Simulation summary

According to DFT (PBEsol), orthorhombic Al3NPAs (Imm2) (remark: without LO-TO splitting) has a highest Γ-point phonon frequency of 509 cm^-1.

According to HISS, VWGe4 (C2/m) has a lowest zone-center optical phonon frequency (negative if imaginary) of 147.9 cm^-1.

At the TASK level, monoclinic CuCl3 (C2/m) (remark: not the ground state) shows a maximum atom-resolved spin moment of 0.797 Bohr magnetons.

At the MACE-MPA-0 (machine-learned potential) level, monoclinic SnCdSiO5 (C2/c) shows a compression modulus of 97 GPa.

According to AM05, tetragonal Mo3NbTa (I4mm) has an E_form of -0.1 eV per atom.

At the DFT (PBEsol) level, hexagonal Sn3NbTa2Se6 (P-62m) shows a compression modulus of 69 GPa.

According to B3LYP+SOC, Mg2Cd5STe6 (R3m) (+2.4% biaxial strain in the (0001) plane) has a calculated min. direct gap of 1.125 eV, an energy relative to the unstrained structure of 8.341 meV per atom and a half-trace of the in-plane stress tensor (compression negative) of 1.551 GPa.

According to LDA+SOC, trigonal Al3PSb2 (P3m1) (remark: doubtful: the gap is so narrow that the bands may be crossed or inverted) has a calculated min. direct gap of 0.025 eV.

According to HSE06 hybrid DFT, Y2In3Ga3Sb8 (P3m1) has a calculated min. direct gap of 0.234 eV.

According to PBEsol+DMFT, orthorhombic Pt4RuFe (Cmmm) has a largest long-lived d-shell local moment in the paramagnetic state of 2.526 Bohr magnetons and a largest instantaneous d-shell magnetic moment of 2.785 Bohr magnetons.

At the r2SCAN meta-GGA level, In2Al3P3Sb2 (R3m) shows an E_form of -0.4 eV per atom.

At the HSE06 hybrid DFT level, CaCo2SiPb (I4mm) (remark: without LO-TO splitting) shows a highest Γ-point phonon frequency of 415 cm^-1.

At the rSCAN level, cubic BiSnAg (F-43m) shows an E_form of 0.1 eV per atom.

At the PBEsol+D3(BJ) level, tetragonal Ga2Ag2Ba (I4/mmm) shows a volume of 22 Å^3/atom.

According to HSE06 hybrid DFT, monoclinic Al2Ag2Se3Te (C2) (-3% biaxial strain parallel to (001), zero out-of-plane strain) has a calculated bandgap energy of 2.4 eV.

At the rVV10 level, Ge3O4 (P21/c) (remark: without LO-TO splitting) shows a highest Γ-point phonon frequency of 714 cm^-1.